Calculated properties

At the DFT-r2SCAN level, Al(Ga)^{0} (site 2 of 2) in AlGa6Sb7 (R3) (cell size N_atoms = 28) shows a mean radial displacement of the defect's first coordination shell (positive outward) of 0.012 Å and a maximum host-atom displacement of 0.013 Å.
At the DFT-r2SCAN level, Va(Ti)^{0} (site 1 of 2) in GaTi4C2S (P-6m2) (cell size N_atoms = 32) shows a mean radial displacement of the defect's first coordination shell (positive outward) of 0.095 Å and a maximum host-atom displacement of 0.095 Å.
At the DFT-r2SCAN level, Va(Pb)^{0} (site 3 of 3) in ordered PbS0.625Se0.375 (P2/m) (cell size N_atoms = 32) shows a mean radial displacement of the defect's first coordination shell (positive outward) of 0.145 Å and a maximum host-atom displacement of 0.273 Å.
According to DFT-r2SCAN, Nb(Ru)^{0} in Ir2RuNb (P4/mmm) (cell size N_atoms = 32) has a mean radial displacement of the defect's first coordination shell (positive outward) of 0.036 Å and a maximum host-atom displacement of 0.092 Å.
At the DFT-r2SCAN level, Nb(Fe)^{0} (site 2 of 3) in Fe9NbTa2 (R-3m) (cell size N_atoms = 36) shows a mean radial displacement of the defect's first coordination shell (positive outward) of 0.059 Å and a maximum host-atom displacement of 0.119 Å.
At the DFT-r2SCAN level, Al(In)^{0} in ordered In0.25Ga0.5Al0.25As (Pmm2) (cell size N_atoms = 32) shows a mean radial displacement of the defect's first coordination shell (positive outward) of -0.136 Å and a maximum host-atom displacement of 0.143 Å.
According to r²SCAN+rVV10, Va(H)^{0} (site 3 of 3) in MnC6N6H8O2 (C2/m) (cell size N_atoms = 46) has a mean radial displacement of the defect's first coordination shell (positive outward) of 0.161 Å and a maximum host-atom displacement of 0.371 Å.
According to DFT-r2SCAN, a neutral Na vacancy (site 2 of 2) in Na2LaYSe4 (P2/m) (32-atom cell) has a mean radial displacement of the defect's first coordination shell (positive outward) of 0.034 Å and a maximum host-atom displacement of 0.066 Å.
According to DFT-r2SCAN, a neutral Hf vacancy in Ba3Hf2VO9 (P-3m1) (30-atom cell) has a mean radial displacement of the defect's first coordination shell (positive outward) of 0.173 Å and a maximum host-atom displacement of 0.216 Å.
According to DFT-r2SCAN, Va(I)^{0} (site 2 of 2) in Sr4GeSeI2 (P2/m) (cell size N_atoms = 32) has a mean radial displacement of the defect's first coordination shell (positive outward) of -0.006 Å and a maximum host-atom displacement of 0.012 Å.
At the DFT-r2SCAN level, W(Mo)^{0} (site 4 of 4) in Mo7W5 (P2/m) (cell size N_atoms = 24) shows a mean radial displacement of the defect's first coordination shell (positive outward) of 0.002 Å and a maximum host-atom displacement of 0.003 Å.
At the DFT-PBEsol level, Va(Si)^{0} (5-fold site) in CuPt4La2Si3 (C222) (cell size N_atoms = 40) shows a mean radial displacement of the defect's first coordination shell (positive outward) of 0.039 Å and a maximum host-atom displacement of 0.391 Å.
According to DFT-r2SCAN, Va(Sr)^{0} in Cu3Sr2Se2O2 (I4/mmm) (cell size N_atoms = 36) has a mean radial displacement of the defect's first coordination shell (positive outward) of 0.149 Å and a maximum host-atom displacement of 0.314 Å.
At the DFT-r2SCAN level, a neutral B vacancy in Hf2BTe (R-3m) (28-atom cell) shows a mean radial displacement of the defect's first coordination shell (positive outward) of 0.097 Å and a maximum host-atom displacement of 0.111 Å.
According to DFT-r2SCAN, a neutral Cl vacancy (2-fold site) in K2NaMnCl6 (I4/m) (30-atom cell) has a mean radial displacement of the defect's first coordination shell (positive outward) of 0.270 Å and a maximum host-atom displacement of 0.279 Å.
According to DFT-PBEsol, Va(Ga)^{0} (site 2 of 3) in Ga5InP6 (Pmm2) (cell size N_atoms = 24) has a mean radial displacement of the defect's first coordination shell (positive outward) of -0.162 Å and a maximum host-atom displacement of 0.245 Å.
According to DFT-r2SCAN, Ga(Sb)^{0} (next to 4 In) in ordered In0.75Ga0.25P0.25Sb0.75 (P1) (cell size N_atoms = 32) has a mean radial displacement of the defect's first coordination shell (positive outward) of -0.173 Å and a maximum host-atom displacement of 0.202 Å.
At the DFT-r2SCAN level, Va(Br)^{0} in CaNaClBr2 (Cmcm) (cell size N_atoms = 30) shows a mean radial displacement of the defect's first coordination shell (positive outward) of -0.069 Å and a maximum host-atom displacement of 0.265 Å.
At the DFT-r2SCAN level, Va(Ge)^{0} (site 3 of 9) in ordered Sn0.4375Ge0.5625 (Cm) (cell size N_atoms = 48) (remark: doubtful: a label or description may not fit the structure that was computed) shows a mean radial displacement of the defect's first coordination shell (positive outward) of -0.513 Å.
According to DFT-r2SCAN, Va(Ni)^{0} in NiLaCa2Sr (P4/mmm) (cell size N_atoms = 30) has a mean radial displacement of the defect's first coordination shell (positive outward) of 0.069 Å and a maximum host-atom displacement of 0.165 Å.
According to r²SCAN+D3(BJ), Va(Br)^{0} (site 3 of 3) in NbSeBr3 (P2/c) (cell size N_atoms = 40) has a mean radial displacement of the defect's first coordination shell (positive outward) of 0.284 Å and a maximum host-atom displacement of 0.323 Å.
At the DFT-r2SCAN level, Va(Mg)^{0} (site 1 of 3) in ZnMg6CaO8 (P4/mmm) (cell size N_atoms = 32) shows a mean radial displacement of the defect's first coordination shell (positive outward) of 0.097 Å and a maximum host-atom displacement of 0.105 Å.
According to DFT-r2SCAN, Sb(Ga)^{0} in AlGa2PSb2 (I-4m2) (cell size N_atoms = 30) has a mean radial displacement of the defect's first coordination shell (positive outward) of 0.223 Å and a maximum host-atom displacement of 0.420 Å.
According to DFT-r2SCAN, Va(In)^{0} in In2RhMg6 (P31m) (cell size N_atoms = 54) has a mean radial displacement of the defect's first coordination shell (positive outward) of -0.017 Å and a maximum host-atom displacement of 0.176 Å.
At the DFT-r2SCAN level, Zr(Cr)^{0} in CrZrGe (P31m) (cell size N_atoms = 27) shows a mean radial displacement of the defect's first coordination shell (positive outward) of 0.060 Å and a maximum host-atom displacement of 0.195 Å.
According to DFT-r2SCAN, Sn(Ga)^{0} (site 1 of 2) in SnGa2MgO6 (R3) (cell size N_atoms = 40) has a mean radial displacement of the defect's first coordination shell (positive outward) of 0.054 Å and a maximum host-atom displacement of 0.090 Å.
According to DFT-r2SCAN, Va(Nb)^{0} (next to 1 Ge, 4 Nb, 4 Ni and 4 Si) in ordered NbNiGe0.5Si0.5 (P4mm) (cell size N_atoms = 24) has a mean radial displacement of the defect's first coordination shell (positive outward) of -0.020 Å and a maximum host-atom displacement of 0.143 Å.
According to DFT-r2SCAN, Va(V)^{0} (site 3 of 7) in Pd3V13 (Amm2) (cell size N_atoms = 32) has a mean radial displacement of the defect's first coordination shell (positive outward) of -0.021 Å and a maximum host-atom displacement of 0.108 Å.
At the DFT-r2SCAN level, a neutral Ge vacancy (site 2 of 3) in SnGe3SeTe3 (Pm) (32-atom cell) shows a mean radial displacement of the defect's first coordination shell (positive outward) of 0.052 Å and a maximum host-atom displacement of 0.466 Å.
According to DFT-r2SCAN, a neutral Si-on-Li antisite in Li2BaSiTe4 (I-42m) (32-atom cell) has a mean radial displacement of the defect's first coordination shell (positive outward) of 0.008 Å and a maximum host-atom displacement of 0.196 Å.
At the DFT-r2SCAN level, Cd(Te)^{0} in Cd7Se5Te2 (I-4m2) (cell size N_atoms = 28) shows a mean radial displacement of the defect's first coordination shell (positive outward) of 0.016 Å and a maximum host-atom displacement of 0.103 Å.
At the DFT-r2SCAN level, Va(Ca)^{0} in Sn4PtRh3Ca2 (P-4m2) (cell size N_atoms = 30) shows a mean radial displacement of the defect's first coordination shell (positive outward) of -0.013 Å and a maximum host-atom displacement of 0.267 Å.